Calculated properties

Calculations on a Fe(Ga)-Be(Ga) pair in beta-Ga₂O₃ (minimum-energy configuration at every charge state) with DFT-HSE06 (remark: not checked against measurements) yield a transition level ε(0/1+) measured from the VBM of 0.83 eV, a pressure coefficient of ε(+1/0) − E_V of 15 meV/GPa and a linear pressure coefficient of E_CBM − ε(+1/0) of 32 meV/GPa.